Computed values

ZnSe [F-43m], Na on Zn's site at the coherent twin boundary on (111), a rotation twin, charge -1
functional: r²SCAN
Bader charge of Na at the site nearest the fault plane: 0.82 e
nearest-neighbour distance of Na at the site closest to the fault plane: 2.667 Å
QTAIM charge of Na at a site remote from the fault: 0.82 e
nearest-neighbor distance of Na far from the fault: 2.664 Å

one Na atom on a substrate-free 1H-NbS2 single layer with an isolated S vacancy in the upper atomic plane of S, initial adsorption site, atom arriving from below
functional: rev-vdW-DF2
Bader charge on the Na atom: 0.90 e
Hirshfeld magnetic moment of Na: 0.00 Bohr magnetons
net spin magnetization: 0 Bohr magnetons
nearest-neighbour Na–S distance: 2.73 Å

an extra Na atom in phosphosilicate glass with one P to eight Si, charge +1, mean over cells
functional: r²SCAN
remark: the glass is a bond-switching model
Bader charge on the sodium (Na) atom before migration: 0.92 e
total magnetisation at the starting point of the migration path: 0 Bohr magnetons
minimum Na–neighbour separation at the beginning of the migration path: 2.21 Å
elastic strain energy of the glass network at the start of migration: 0.34 eV

interstitial Na in amorphous CaMgSi2O6, net charge +1, mean of per-cell minimum-energy sites
functional: r²SCAN
remark: a learned potential made the glass
Bader charge on the Na atom: 0.89 e
net spin magnetization: 0 Bohr magnetons

one Na atom on a free-standing pristine MoS2 monolayer with the trigonal prismatic 1H structure, at its adsorption site
functional: r2SCAN+rVV10
Bader charge on the Na atom: 0.91 e
nearest-neighbour Na–S distance: 2.76 Å

one Na atom on a substrate-free 1T-SnS2 single layer with an isolated S vacancy in the upper atomic plane of S, initial adsorption site, atom arriving from below
functional: r2SCAN+rVV10
Bader charge on the Na atom: 0.90 e
Hirshfeld magnetic moment of Na: 0.01 Bohr magnetons
net spin magnetization: 1 Bohr magnetons
nearest-neighbour Na–S distance: 2.71 Å

AlTiN2 [I41/amd], Na(Al), chemically ordered alloy
functional: r²SCAN
Bader charge on Na: 0.81 e
magnetic moment on the Na atom: 0.0 Bohr magnetons
Ω_rel: 3.9 Å³
shortest Na-N interatomic distance: 2.15 Å

extra Na atom in organosilicate glass (SiCOH) with one methyl group to each Si, net charge +1, mean of per-cell minimum-energy sites
functional: r²SCAN
remark: the glass is a bond-switching model
Bader charge on the Na atom: 0.90 e
net spin magnetization: 0 Bohr magnetons

B4 ZnO, Mg(Zn)–Na(Zn) complex, charge -1, atom: Na with 4 O at 2.18 to 2.19 Å, part of the defect
functional: r²SCAN
ground-state Bader charge of Na: 0.84 e

one Na atom on free-standing monolayer graphene with a V2 defect singly H-terminated at all 4 rim sites, at its adsorption site
functional: r2SCAN+rVV10
Bader charge on the Na atom: 0.93 e
nearest-neighbour Na–C distance: 2.57 Å

one Na atom on free-standing monolayer 1H-WSe2 with two neighbouring empty Se columns, where it lands
functional: r2SCAN+rVV10
Bader charge on the Na atom: 0.88 e
Hirshfeld magnetic moment of Na: 0.00 Bohr magnetons
net spin magnetization: 1 Bohr magnetons
nearest-neighbour Na–W distance: 3.23 Å

interstitial Na in amorphous W2C, relaxation started from the biggest holes in the network, averaged over sites
functional: r²SCAN
remark: a learned potential made the glass
q_Bader(Na) at the lowest-barrier saddle point: 0.75 e
volume assigned to sodium by Bader partitioning at the transition state of the lowest-activation-energy hop: 6.3 Å³
local magnetic moment of Na at the transition state of the lowest-barrier jump: 0.0 Bohr magnetons
Na nearest-neighbor distance in the transition state of the easiest hop: 2.15 Å

one Na atom on a substrate-free 1H-TaS2 single layer with an isolated S vacancy in the upper atomic plane of S, at the site where it settles coming from above
functional: rev-vdW-DF2
Bader charge on the Na atom: 0.89 e
Hirshfeld magnetic moment of Na: 0.00 Bohr magnetons
net spin magnetization: 0 Bohr magnetons
nearest-neighbour Na–S distance: 2.79 Å

extra Na atom in fluorosilicate glass (SiOF) with 7% F, charge state q = +1, arithmetic mean over cells
functional: r²SCAN
remark: the glass is a bond-switching model
Bader charge on the sodium (Na) atom before migration: 0.93 e
total magnetisation at the starting point of the migration path: 0 Bohr magnetons
minimum Na–neighbour separation at the beginning of the migration path: 2.24 Å
elastic strain energy of the glass network at the start of migration: 0.39 eV

single Na atom on freestanding 1T-ZrS2 monolayer with two S vacancies at nearest sites on opposite faces, at its adsorption site
functional: r2SCAN+rVV10
Bader charge on the Na atom: 0.91 e
nearest-neighbour Na–S distance: 2.80 Å
nearest-neighbour Na–Zr distance: 3.34 Å

isolated Na atom on suspended single-layer h-BN containing a hexavacancy whose 6 edge atoms are each passivated by one H, at its adsorption site
functional: r2SCAN+rVV10
Bader charge on the Na atom: 0.14 e
Hirshfeld magnetic moment of Na: 0.78 Bohr magnetons
net spin magnetization: 1 Bohr magnetons
nearest-neighbour Na–H distance: 3.65 Å
nearest-neighbour Na–B distance: 4.28 Å
nearest-neighbour Na–N distance: 4.30 Å

an extra Na atom in amorphous SiO2 of ordinary density, built by bond switching, charge 0, mean over cells' lowest sites
functional: r²SCAN
remark: the glass is a bond-switching model; charge or spin leaves the guest in some cells
Bader charge on the Na atom: 0.70 e
net spin magnetization: 1 Bohr magnetons

interstitial Na in amorphous WO3, charge state q = +1, arithmetic mean over cells
functional: r²SCAN
remark: a learned potential made the glass
Bader charge on the sodium (Na) atom before migration: 0.94 e
total magnetisation at the starting point of the migration path: 0 Bohr magnetons
minimum Na–neighbour separation at the beginning of the migration path: 2.32 Å
elastic strain energy of the glass network at the start of migration: 0.23 eV